DFT results

An O atom (bonded to 2 In and 2 Zn at 2.00 to 2.30 Å) in a-In–Ga–Zn–O with cation ratio In:Ga:Zn = 3:1:1 (quenched, defect-free, sample ID 2) was studied in r2SCAN with semicore states (remark: such values missed their lab check; a learned potential made the glass; the sign means little, as η is near 1), where its electric quadrupole coupling constant C_Q of the O-17 nucleus equals 2.01 MHz. Within rev-vdW-DF2, C2H4* on Al-terminated θ-CuAl2(001) precovered by C2H5* at 4.1 nm⁻² (in-plane cell area 1.46 nm²) (remark: this method missed its lab check on clean surfaces; the surface itself rearranges) is found to have an adsorption energy E_ads (negative = bound) of -1.09 eV and a ΔE_ads relative to the clean surface (positive = weaker adsorption) of 0.10 eV. Within r2SCAN+rVV10, lone molybdenum atom on a free-standing one-layer 1T-SnS2 membrane with one missing S atom in the top face (remark: this method missed its lab check; may not be converged; the highest hop lies on one face, not in the crossing) is found to have a saddle-point energy for permeation relative to the free atom of -3.17 eV, a saddle-point energy for Mo permeation through the sheet, relative to bulk Mo of 2.82 eV and an energy at the top of the pass-through path measured from the adatom state on the pristine monolayer of 0.58 eV. The etch step H2O2(g) → H2O (near the surface, with no covalent bond to it) + O (on the site's own Si and its neighbour Si), with the surface's Si-Si (the named bond) parted (the first reaction of H2O2 near the Si-Si chain bond of (*Si)(*SiH)SiF2; once the site has reacted with 1 HF) on Si(110), with one H on each top Si atom (1.25 nm² cell) was studied in rev-vdW-DF2//r2SCAN+rVV10 (remark: not checked against measurements), where its reactant adsorption energy (negative if bound) equals -0.31 eV and its energy of the product state with respect to the non-interacting reactants equals -5.22 eV. Within transition-state theory on rev-vdW-DF2//r2SCAN+rVV10, the reaction SiH3(NiPr2) → SiH3* + NiPr2* (SiH3(NiPr2) = (diisopropylamino)silane) at a full inhibitor layer of butanethiol (bound by BuSH → C4H9S* + ½ H2; 5.9 per nm²) on clean Mo(110) (surface cell area 1.54 nm², p = 10 Pa) (remark: not checked against measurements; a structure isn't fully relaxed; from a constrained structure, not a true saddle; the inhibitors move aside, over an unknown barrier; with estimated vibrations) is found to have a log10 of the first-order rate constant for reaction of the adsorbed species, in s⁻¹, at 250 °C of -46.7. Within r2SCAN, polar orthorhombic (Pca21) Hf0.5Zr0.5O2 with Ce on 12.5% of the cation sites (stress-free, one quasi-random Hf14Zr14Ce4O64 cell) (remark: not checked against measurements) is found to have a ⟨ε∞⟩ of 5.15. Within ωB97M(2)//PBE0-D3(BJ), the gas-phase reaction SiI(NMe2)3 → SiI(NMe2)2 + NMe2 (remark: not checked against measurements) is found to have a DH_298 (bond dissociation enthalpy) of 405.5 kJ/mol. CH3C(C)CHC(CH3)CH2O/Ru(10-11) was studied in rev-vdW-DF2 (remark: this method missed its lab check), where its formation energy (gas-phase references: CH4, H2O, H2) equals 4.48 eV. An In atom (bonded to 5 O; 2.83 Å from the defect) at interstitial H (charge -1; as H on metal; nearest metals Zn at 1.7 Å, In at 1.9 Å, In at 2.8 Å, Zn at 3.0 Å and Zn at 3.2 Å) in amorphous In-Ga-Zn oxide (In:Ga:Zn = 3:1:2) was studied in r2SCAN (remark: such values missed their lab check, which had only other elements; a learned potential made the glass; usually not the lowest form at this charge; includes a lasting rearrangement of the glass; the sign means little, as η is near 1), where its ¹¹⁵In NMR quadrupolar coupling parameter C_Q equals 127 MHz and its asymmetry parameter of the nuclear quadrupole interaction equals 0.93. the gas-phase dissociative ionization e⁻ + Hf(MeCp)Me → Hf(MeCp)⁺ + CH3 + 2 e⁻ was studied in B2GP-PLYP-D3(BJ)//ωB97X-D3(BJ) (remark: not checked against measurements; a ground state's spin is unsure), where its thermochemical onset at 0 K equals 8.91 eV. Within r2SCAN ΔSCF on r2SCAN+rVV10 geometries, a surface Co atom (bonded to 6 Si, and to S of the adsorbate; level with the adsorbate-free surface's top heavy atom) beside reacted SF6 (split into F3S (on Co) and 3 × F (on Si)) on clean CoSi2(111) with the surface stacking sequence Si/Co/Si (coverage = 0.91/nm2) (remark: its lab check passed, but had no case like this; other products may be lower) is found to have a Co 2p3/2 core-level shift with respect to the substrate line of 0.87 eV, a Co 2p3/2 CLS in the initial-state approximation, relative to the substrate peak of 0.90 eV and a final-state contribution to the Co 2p3/2 core-level shift relative to the substrate peak of -0.03 eV. Within LC-ωPBE-D3(BJ)/SMD//B3LYP-D4, the aqueous cleavage of the Ge-Si bond of GeH-Si at a corner of a ten-atom cage cut from silicon and capped with H, as on a (111) face, with Si elsewhere (a cluster model of SiGe) by F⁻ (3 further explicit waters, etchant at 1 mol/L, direct path with no adduct) (remark: this method missed its lab check; ωB97M-V's barriers for Ge and SiGe are far above those from measured etch rates) is found to have a free energy of activation ΔG_act (25 °C, max. rise from reactants or any prior minimum) of 189.9 kJ/mol and a base-10 logarithm of the per-bond Eyring rate in s⁻¹ at 25 °C and an etchant concentration of 1 mol L⁻¹ of -20.5.